{"formula": "half-Heusler PtScSb", "xc": "r2SCAN with spin–orbit coupling", "remark": "The undoped crystal's own electrons and holes change the coefficient by 10 μV/K or more up to 10¹⁸ per cm³ at 600 K and up to 10¹⁹ at 900 K, and the second set's often at heavier doping and lower temperature too. Those values hang on the gap, and on giving electrons and holes the same relaxation time. HSE06 gives these bands a gap of 0.79 eV", "intrinsic thermopower at 300 K with a scattering rate proportional to the density of states [uV/K]": 976, "intrinsic thermopower at 600 K with a scattering rate proportional to the density of states [uV/K]": 502, "intrinsic thermopower at 900 K with a scattering rate proportional to the density of states [uV/K]": 342}